Calculated properties

DFT-r2SCAN run on Zr2PdSi2 in C2/m finished: shortest interatomic distance involving Pd = 2.400 angstrom